DFT results

| formula | system | theory | remark | energy of the transition state relative to the gas-phase reactant [eV] |
|---|---|---|---|---|
| chd* → cyclo[CH2CHCHCHCHCH]* + H* on the (111) facet of Rh precovered with 3.0 CH2CHCH2 per square nanometre | 1.01 nm² cell, chd: 1,3-cyclohexadiene | RPBE//rev-vdW-DF2 | the barrier may be too high, as the path starts above the reactants' lowest state; the layer rearranges into a higher form than its reference, and a lower one may exist; any barrier to entering the layer is left out | 1.90 |
| the reaction MoCp(CO)2(NO)* → MoCp(CO)(NO)* + CO* on Mo(110) precovered with 9.1 CO per nm² | 1.75 nm² cell | rev-vdW-DF2 | this method missed its lab check on clean surfaces' barriers; the barrier may be too high, as the path starts above the reactants' lowest state; any barrier to entering the layer is left out | -3.55 |
| reaction AlI3* → AlI2* + I* on Al-terminated θ-CuAl2(001) precovered with 2.2 dmap per nm² | 1.83 nm² cell, dmap: 1-dimethylamino-2-propoxide | optB88-vdW//rev-vdW-DF2 | the same calculation in rev-vdW-DF2 missed its lab check on clean surfaces' barriers; the surface itself rearranges; any barrier to entering the layer is left out | -2.12 |
| the reaction SiH3Cl* → SiH2Cl* + H* on Si/Ti-terminated Ti5Si3(0001) | - | optB88-vdW//rev-vdW-DF2 | the same calculation in rev-vdW-DF2 missed its lab check; the saddle has no imaginary mode on a rigid slab; the program warned about an electronic state; the barrier may be too low, as DFT didn't follow the whole path; it probably has a faster way to split | -2.19 |
| reaction ScCp2Cl* → Sc(cyclo[CCHCHCHCH])CpCl* + H* on Al/Sc-terminated Al3Sc(111) precovered with 6.9 Cl per nm² | simulation cell of 2.03 nm² in the surface plane | r²SCAN+rVV10//rev-vdW-DF2 | the same calculation in rev-vdW-DF2 missed its lab check on clean surfaces' barriers; any barrier to entering the layer is left out | -0.11 |
| the reaction Ir(C2H4)2(acac)* → Ir(C2H4)2* + acac* on Ir(111) precovered with 11.2 Al per nm² | 1.61 nm² cell, acac: acetylacetonate | rev-vdW-DF2 | this method missed its lab check on clean surfaces' barriers; the surface itself rearranges; the search may have missed a lower arrangement of the layer; DFT didn't follow the whole path | -3.33 |
| surface reaction WOF4_ad → WF4_ad + O_ad on Si-terminated WSi2(112) (tetragonal phase) in the presence of 18.5 coadsorbed W per nm² | simulation cell of 1.24 nm² in the surface plane | optB88-vdW//rev-vdW-DF2 | the same calculation in rev-vdW-DF2 missed its lab check on clean surfaces' barriers; the barrier may be too high, as the path starts above the reactants' lowest state; the surface itself rearranges; the layer is metastable; further bonds break past the saddle | -4.61 |
| elementary step SiH(CH3)3* → Si(CH3)3* + H* on CH3-covered Ru(0001) with 5.9 preadsorbed CH3 per nm² | simulation cell of 1.02 nm² in the surface plane | RPBE//rev-vdW-DF2 | any barrier to entering the layer is left out | 1.16 |
| dissociation of adsorbed SiH3N(CH3)2 into adsorbed N(CH3)2 and SiH3 on the Co/Si-terminated CoSi(100) surface bearing 2.6 acetylacetonate (acac) per nm² | 1.56 nm² cell, acac: acetylacetonate | RPBE//rev-vdW-DF2 | only an estimate, as no saddle converged | 1.85 |
| dissociation Al(CH3)2Cl* → Al(CH3)2* + Cl* on the mixed Al/Ni-terminated NiAl(110) surface precovered with 2.4 dmap per nm² | 1.64 nm² cell, dmap: 1-dimethylamino-2-propoxide | r²SCAN+rVV10//rev-vdW-DF2 | the same calculation in rev-vdW-DF2 missed its lab check on clean surfaces' barriers; the layer has a lower arrangement that the search missed; any barrier to entering the layer is left out | -0.54 |
| the reaction TiBr4* → TiBr3* + Br* on Al-terminated γ-TiAl(110) precovered with 6.6 C2H5 per nm² | 1.37 nm² cell | r²SCAN+rVV10//rev-vdW-DF2 | the same calculation in rev-vdW-DF2 missed its lab check on clean surfaces' barriers; the barrier may be too high, as the path starts above the reactants' lowest state; the surface itself rearranges; the energy of spin polarization is rev-vdW-DF2's; the layer rearranges into a higher form than its reference, and a lower one may exist; may include a further rebuilding of the surface; the slab's lower magnetic state isn't used | 1.45 |
| SiF(CH3)3* → SiF(CH3)2* + CH3* on W(110) | - | RPBE//rev-vdW-DF2 | a lower path, on which other bonds change too, may exist; only an estimate, as no saddle converged | 1.85 |
| the reaction MoO2Br2* → MoOBr2* + O* on Si-terminated tetragonal MoSi2(112) precovered with 19.4 Mo per nm² | 1.24 nm² cell | optB88-vdW//rev-vdW-DF2 | the same calculation in rev-vdW-DF2 missed its lab check on clean surfaces' barriers; the barrier may be far too high, as the path may not begin at the reactant's lowest pose | -6.46 |
| CH3* + SiI3* formation from SiI3CH3* on the (210) plane of HfSi with a terminating Si layer (unit cell edges b < c < a) | - | r²SCAN+rVV10//rev-vdW-DF2 | the same calculation in rev-vdW-DF2 missed its lab check; it probably has a faster way to split; only an estimate, as no saddle converged | -1.42 |
| the reaction SiH3N(CH3)2* → SiH2N(CH3)2* + H* on Si-terminated CoSi2(111) precovered with 4.0 (Cp) per nm² | 1.49 nm² cell | optB88-vdW//rev-vdW-DF2 | the same calculation in rev-vdW-DF2 missed its lab check on clean surfaces' barriers; the layer has a lower arrangement that the search missed; the saddle has no imaginary mode on a rigid slab; the layer rearranges into a higher form than its reference, and a lower one may exist | 0.61 |
| the reaction Ru(tmm)(CO)3* → Ru(tmm)(CO)2* + CO* on Al-terminated RuAl(100) precovered with 3.1 CH3CH(CH2)CH3 per nm² | 1.61 nm² cell, tmm: trimethylenemethane | r²SCAN+rVV10//rev-vdW-DF2 | the same calculation in rev-vdW-DF2 missed its lab check on clean surfaces' barriers; any barrier to entering the layer is left out | -0.77 |
| loss of cyclopentadienyl from Al(N(CH3)2)2(Cp)* to give Al(N(CH3)2)2* and (Cp)* on the Al termination of Ni2Al3(10-11) | - | RPBE//rev-vdW-DF2 | - | -0.70 |
| decomposition of TaCl5* to TaCl4* + Cl* over silicon-terminated TaSi2(10-12) with preadsorbed hydrogen (13.8 atoms/nm²) | simulation cell of 1.53 nm² in the surface plane | optB88-vdW//rev-vdW-DF2 | the same calculation in rev-vdW-DF2 missed its lab check on clean surfaces' barriers; the surface itself rearranges; any barrier to entering the layer is left out | -0.17 |
| the reaction SiH3OC(CH3)(CHC(CH3)(O))* → acac* + SiH3* on Ni/Si-terminated NiSi(010) (axes b < a < c) | acac: acetylacetonate | RPBE//rev-vdW-DF2 | - | -0.54 |